DFT results

[r2SCAN+rVV10] galena (PbS), point defect K(Pb): nearest-neighbour K–S distance, charge state -1 = 3.05 Å, K displacement from the ideal lattice site, charge state -1 = 0.01 Å
[r2SCAN+rVV10] orthorhombic Sb2S3, point defect K(i): nearest-neighbour K–S distance, charge state +1 = 2.87 Å